DFT results

| Crystal | Symmetry | Functional | Density [g/cm³] | Energy above competing phases [meV/atom] | Cohesive energy [eV/atom] | States at Fermi level [per eV per atom] | measured |
|---|---|---|---|---|---|---|---|
| V2Si | Pnma | DFT (r2SCAN) | 5.41 | 40 | 5.21 | 0.25 | V2Si (phase not stated): density = 5.48 g/cm³ (288 to 298 K) |